{"compound": "Ca2Au2Ga3", "space_group": "C2/m", "method": "r²SCAN", "Au 5d PDOS per atom integrated over occupied states": 9.6, "normalized first moment of the occupied Au 5d projected density of states about EF [eV]": -5.14, "Ga 4s PDOS per atom integrated over occupied states": 1.3, "normalized first moment of the occupied Ga 4s projected density of states about EF [eV]": -6.43, "Ga 4p PDOS per atom integrated over occupied states": 2.6, "normalized first moment of the occupied Ga 4p projected density of states about EF [eV]": -3.05}
{"compound": "K3NaNp2Se6", "space_group": "#12", "method": "r2SCAN+rVV10", "K 3p PDOS per atom integrated over occupied states": 6.0, "band center ε_3p − E_VBM of occupied K states [eV]": -13.20, "Np 6d PDOS per atom integrated over occupied states": 2.3, "Np 5f PDOS per atom integrated over occupied states": 3.9, "band center ε_5f − E_VBM of occupied Np states [eV]": -0.71, "Se 4p PDOS per atom integrated over occupied states": 4.7}